First-principles data

Task: estimate the rev-vdW-DF2 result for Si(CH3)(CHCH2) adsorbed on Al/Cu-terminated θ-CuAl2(101) (remark: the surface itself rearranges).
Answer: minimum bond length from adsorbed-species carbon to surface aluminum 2.01 Å, minimum bond length from adsorbed-species carbon to surface copper 2.35 Å, minimum bond length from adsorbed-species silicon to surface copper 2.31 Å, minimum bond length from adsorbed-species silicon to surface aluminum 2.52 Å, r(C–C) within the adsorbate 1.54 Å and intramolecular C–Si bond length of the adsorbed species 1.89 Å

Q: What does rev-vdW-DF2 give for CN adsorbed on the mixed aluminum/cobalt-terminated (110) face of CoAl already carrying 14.3 aluminum adatoms per square nanometer (0.91 nm² of surface per periodic cell)?
A: The minimum bond length from adsorbed-species carbon to surface aluminum is 2.06 Å, the minimum bond length from adsorbed-species nitrogen to surface aluminum is 2.02 Å and the intramolecular C–N bond length of the adsorbed species is 1.19 Å.

Task: estimate the rev-vdW-DF2 result for CH3 on Al/Sc-terminated Al3Sc(111) with 2.5 Me-amd nm⁻² preadsorbed (2.03 nm² cell, Me-amd: N,N'-dimethylacetamidinate).
Answer: minimum bond length from adsorbed-species carbon to surface aluminum 2.11 Å, minimum bond length from adsorbed-species carbon to surface scandium 2.63 Å, minimum bond length from adsorbed-species hydrogen to surface scandium 2.25 Å and longest C-H bond length in the adsorbate 1.11 Å

Task: estimate the rev-vdW-DF2 result for CH2CCH adsorbed on Al-terminated Ni2Al3(10-11).
Answer: minimum bond length from adsorbed-species carbon to surface aluminum 1.97 Å, longest C-H bond length in the adsorbate 1.11 Å and r_max(C–C), adsorbate-internal bonds 1.43 Å